DFT results

According to SCAN, cubic ordered CdTe0.75Se0.25 (space group No. 215) (remark: doubtful: it includes the strain energy of another functional's geometry) has an alloy formation enthalpy from the F-43m parent compounds CdTe and CdSe of 11.63 meV atom⁻¹.